Simulation summary

At the r2SCAN with HSE06 band edges + a polaron self-interaction correction level, the Sr_Zr defect in HZO (HfZrO₄) (space group P-1, no. 2) (ordered alloy) (remark: a charge may not be stable) shows a ZPL of the conduction-band-to-defect transition (initial charge state -1) of 4.03 eV, a lattice relaxation energy for electron capture by the -1 charge state of 1.34 eV, an avg. phonon energy (e⁻ capture at q = -1) of 65 meV, a lower limit of the Huang-Rhys parameter for electron capture at q = -1 of 20.7, a classical nonradiative multiphonon (NMP) barrier for electron capture in charge state -1 of 1.34 eV and an emission FWHM at 300 K for electron capture in charge state -1 of 0.75 eV.
At the r²SCAN level, an O atom (bonded to 2 In and 1 Ga; 3.24 Å from the defect) (the higher in shift of 2 such) at an O vacancy (charge +2; the missing O was bonded to 1 In and 2 Ga; nearest metals In at 2.4 Å, Ga at 2.9 Å, In at 3.3 Å, Ga at 3.4 Å and Ga at 3.5 Å) in non-crystalline In-Ga oxide of metal composition In:Ga = 1:1 (remark: not checked against measurements; a learned potential made the glass; includes a lasting rearrangement of the glass; without the cell's charged background, about 0.2 eV higher per unit of positive charge; with the core hole its sign may differ) shows an initial-state O 1s core-level shift (CLS) from the mean O binding energy in the defect-free film of 0.23 eV and a defect-induced initial-state shift in the O 1s binding energy of the same atom of 0.14 eV.
According to transition-state theory on r2SCAN+rVV10, the reaction SiH2Cl2 → SiH2Cl* + Cl* (dissociative adsorption) on adsorbate-free Au(111) (cell cross-section 1.16 nm² parallel to the surface) (remark: this method missed its lab check on barriers; a lower path may exist) has a lg(r/s⁻¹) per free surface site, gas → TS, 1 Torr, 100 °C of -6.5, a lg(r/s⁻¹) per free surface site, gas → TS, 1 Torr, 200 °C of -4.9, a lg(r/s⁻¹) per free surface site, gas → TS, 1 Torr, 300 °C of -3.8, a lg(r/s⁻¹) per free surface site, gas → TS, 1 Torr, 400 °C of -3.0, a log10 k (s⁻¹) for barrier crossing from the adsorbed state, 100 °C of -2.1 and a log10 k (s⁻¹) for barrier crossing from the adsorbed state, 200 °C of 0.8.
According to LAK on r2SCAN geometries, an In atom (bonded to 5 O; to 6 O without the defect; 1.88 Å from the defect) at an O vacancy (charge 0; the missing O was bonded to 3 In; nearest metals In at 1.8 Å, In at 1.9 Å, In at 2.2 Å, Zn at 3.4 Å and Zn at 3.5 Å) in non-crystalline In-Zn oxide of metal composition In:Zn = 5:1 (remark: such values missed their lab check, which had only other elements; a learned potential made the glass; it may ionize in a larger cell; includes a lasting rearrangement of the glass) has a ¹¹⁵In nuclear quadrupole coupling constant (C_Q) of -114 MHz.
According to optB88-vdW on rev-vdW-DF2 geometries, an ordered monolayer of the thiol C12H26S (R-SH → RS* + ½ H2, R = dodecyl) on bare RuAl(110) surface (packing density 3.19 molecules/nm², 2 per supercell) (remark: this kind of calculation missed its lab check; r2SCAN+rVV10's magnetism here may be an artefact; such changes were mostly too negative; noisy by about 0.05 eV) has an overlayer-induced change in work function ΔW of -1.14 eV.
At the PBE0-D3(BJ)/SMD//B3LYP-D4 with no outer waters level, the aqueous conversion of [Ru(H2PO4)2(OH)(H2O)3] (octahedral, doublet, ligand bound by 2 phosphoryl O, protonated at phosphoryl O ×4) to [Ru(HPO4)(H2PO4)(H2O)3] (octahedral, doublet, ligand bound by 3 phosphoryl O, protonated at phosphoryl O ×3) (balanced by liquid water; ligand, in any protonation state: phosphate) (remark: not checked against measurements) shows a standard Gibbs energy change at 25 °C of 14.8 kJ mol⁻¹.
According to LAK on r2SCAN geometries, Hg-doped GaAs (F-43m, 6.25% of Ga sites substituted, 1.4×10²¹ cm⁻³) (neutral dopants in a periodic supercell, undoped r2SCAN lattice parameters, without SOC) (remark: not checked against measurements) has a CBM-referenced L-valley energy of the dopant-free host of 0.276 eV and a doping shift ΔE_L − ΔE_c of the CB valley at L relative to the band edge of 0.027 eV.
At the r2SCAN+rVV10 level, the reaction O-H* + SiH3(NiPr2) → O-SiH3* + HNiPr2 (first ligand exchange) on GaN(0001), with OH on three in four of the top Ga atoms and H₂O on the rest (cell cross-section 1.05 nm² parallel to the surface) (remark: other bonds change too; the polar slab has an unscreened field) shows a ΔZPE(E_a) from an intermediate state of 0.02 eV, a zero-point correction to E_TS, with the separated reactants as the zero of energy of 0.10 eV and a zero-point energy correction to the reaction energy from the separated reactants to the separated products of 0.02 eV.
At the r2SCAN molecular dynamics level, a PKA on the O sublattice of hafnia (HfO₂) (baddeleyite structure, monoclinic angle β = 99°, a < b < c, 0 K, cell size 192 atoms, knock-on atom 4-coordinated by hafnium, initial kinetic energy 42.8 eV, directed about 3° from [100] and 61° from one of its outward bond vectors, recoil axis offset 1.1 Å from the oxygen atom 2.8 Å ahead, single simulation) shows a PE at 2.48 fs, referenced to the perfect lattice of 1.47 eV, a PE at 3.97 fs, referenced to the perfect lattice of 3.41 eV, a PE at 5.49 fs, referenced to the perfect lattice of 6.16 eV, a PE at 8.14 fs, referenced to the perfect lattice of 11.30 eV, a PE at 12.19 fs, referenced to the perfect lattice of 13.95 eV and a PE at 18.66 fs, referenced to the perfect lattice of 16.92 eV.
According to LAK on r2SCAN geometries, an O atom (bonded to 1 In, 1 Ga and 2 Zn; 3.35 Å from the defect) at interstitial H (charge -1; as a hydroxyl; nearest metals Zn at 2.4 Å, Ga at 2.4 Å, Ga at 2.5 Å, Ga at 2.7 Å and In at 2.9 Å) in amorphous In-Ga-Zn oxide (In:Ga:Zn = 3:2:1) (remark: such values missed their lab check; a learned potential made the glass; metals trap two of the electrons, and in HSE06 such forms are almost never as stable as charge +1; includes a lasting rearrangement of the glass) has a ¹⁷O quadrupolar coupling constant C_Q of 2.74 MHz.
According to r²SCAN, interstitial O in amorphous In-Ga-Zn-O with an In:Ga:Zn atomic ratio of 1:4:1 (mean of the values at the individual sites) (remark: a learned potential made the glass; not checked against measurements; it may sooner change its charge at some sites; a lower hop is often missed) has a lowest single-hop barrier (charge -2, the spare oxide ion moves on) of 0.84 eV.
At the r²SCAN level, an ordered alloy formed by replacing 1 out of every 16 Cu atoms with Pb in copper (Cu) (space group Fm-3m, no. 225) (Cu₁₅Pb, no net charge, symmetry Im-3m, stretched along [110], other stresses zero) shows a lateral strain normal to both the tensile axis and [001] at 10% elongation of 3.2 %.
At the HSE06 ΔSCF on r2SCAN+rVV10 geometries level, an O atom (bonded to H and C, and to Ti of the surface) of intact adsorbed EtOH on clean anatase TiO₂(101) (adsorbate coverage of 0.86 per nm²) shows an O 1s core ionization energy (relative to the vacuum level of the surface with no adsorbate, calibrated using one experimental peak) of 538.92 eV and an oxygen 1s core-electron binding energy shift (ΔCEBE) from the same level in the substrate of 3.28 eV.
At the DFT-LDA level, a BaTiO₃-based perovskite alloy with 6 Nd on the Ba sublattice and 6 Al on the Ti sublattice per 8 formula units (single SQS, relaxed to zero stress) (remark: not checked against measurements) shows a formation energy relative to 0.25 perovskite BaTiO₃ + 0.75 perovskite NdAlO₃ of 146.2 meV per formula unit.
According to r²SCAN, Mn diffusing by the vacancy mechanism in Mo₃Al (space group Pm-3n, no. 223) (occupying the Mo lattice site, associated with a missing Mo atom) (remark: this method missed its lab check; an upper bound) has an activation energy for diffusion with a frozen-in vacancy concentration of 2.96 eV.
At the HISS level, interstitial H near the HfO₂/GaAs(110) interface (6.2 Å into the GaAs from interface 2, the lower (110) face of GaAs against HfO2, bonded to 1 As + 1 Ga at charge +1, bonded to 1 Ga at charge -1) (remark: one site in one model; its depth differs with its charge; the same calculation in HSE06 missed its lab check) shows a +1/-1 CTL relative to the GaAs VBM of 1.03 eV.
At the RPBE//rev-vdW-DF2 level, the loss of one H atom from adsorbed CH₃OH to the Mo(110) surface, leaving CH₂OH* and H*, at a CO precoverage of 12.5 per nm² (1.12 nm² of surface per periodic cell) (remark: not checked against measurements) shows a reaction energy for separately adsorbed reactants and products of 0.95 eV.
At the RPBE on rescaled rev-vdW-DF2 geometries level, Si-terminated ZrSi₂(021) with one Si atom in the surface plane replaced by S (c < a < b setting) (remark: the same calculation in rev-vdW-DF2 missed its lab check on pure metals) shows a formation energy of substitutional S on the Si site relative to H₂S(g) − H₂(g) and Si(s) of -1.26 eV and a segregation energy ΔE_seg referenced to a like site 5.6 Å beneath the surface (negative values favour this site) of -1.87 eV.
According to HSE, a Si dangling bond (backed by two O and one Si) with added Br near the interface of SiO2 on Si(001) (model 2) (in the amorphous SiO₂, 0.9 Å away from interface 1) (remark: one site in one model; its depth differs with its charge) has an integrated spin density in charge state 0 of 0.00 μ_B, a shortest interatomic distance from the Br atom to a bonded neighbour, Si, charge state 0 of 2.244 Å and a q_IAO(Br), charge state 0 of -0.23 e.
At the G0W0@ωB97X-D3(BJ)//ωB97X-D3(BJ) level, gaseous InMe2(hfac) (name: (hexafluoroacetylacetonato)dimethylindium) (remark: not checked against measurements) shows a BE of occupied level 8 (levels counted from the highest, degeneracies grouped) of 14.9 eV, a BE of occupied level 9 (levels counted from the highest, degeneracies grouped) of 15.2 eV, a BE of occupied level 10 (levels counted from the highest, degeneracies grouped) of 15.5 eV, a BE of occupied level 11 (levels counted from the highest, degeneracies grouped) of 16.0 eV, a BE of occupied level 12 (levels counted from the highest, degeneracies grouped) of 16.0 eV and a BE of occupied level 13 (levels counted from the highest, degeneracies grouped) of 16.8 eV.
At the ωB97M-V/SMD//B3LYP-D4 level, the intermediate in the aqueous cleavage of the Si-H bond of Si(SiH3)(OH)2-H (a cluster model of silicon) by HF with H3O⁺ (3 further explicit waters, etchant at 1 mol/L, its parts already together, associative path; at this point: adduct) shows a Si–H(leaving group) Wiberg bond index of 0.87, an IAO-derived charge of the silicon center of 1.27 e, a net atomic charge of the leaving H from IAO population analysis of -0.20 e and a WBI(Si–F, new bond) of 0.50.
At the HSE level, a nearest-neighbor Ga_Si–S_Si pair in diamond cubic silicon (space group Fd-3m, no. 227) (charge 0, spin 1/2, about C3v symmetry, nucleus: Ga with 3 Si at 2.38 Å and 1 S at 2.59 Å, part of the defect, 4.0 Å from the atom with the most spin) (remark: probably depends on the cell's size) shows a local spin population from Voronoi analysis of 0.024 electrons, a l = 0 projected spin population in the atom's PAW sphere of 0.001 electrons and a p-projected spin magnetization within the atom's PAW sphere of 0.013 electrons.
According to PBE0-D3(BJ)//ωB97X-D3(BJ), the vapor-phase ligand metathesis of GeH₂(CH₃)₂ with Al(CH₃)₃ giving GeH(CH₃)₃ and AlH(CH₃)₂ (remark: not checked against measurements) has a Δ‡H at 298 K (singlet PES, referenced to separated reactants) of 80.6 kJ mol⁻¹.
At the HSE06 on r2SCAN geometries level, an In atom (bonded to 5 O; to 6 O without the defect; 2.25 Å from the defect) at an O vacancy with one H 2.9 Å away (charge -1; as H on metal; the missing O was bonded to 1 In and 2 Ga; the metals nearest to the vacant site are Ga at 1.4 Å, Ga at 1.6 Å, In at 2.2 Å, Ga at 2.8 Å and Ga at 3.5 Å) in amorphous oxide with a metal composition of In:Ga:Zn = 2:3:1 (remark: such values missed their lab check, which had only other elements; a learned potential made the glass; metals trap two of the electrons, and in HSE06 such forms are almost never as stable as charge +1) shows a ¹¹⁵In nuclear quadrupole coupling constant (C_Q) of 324 MHz.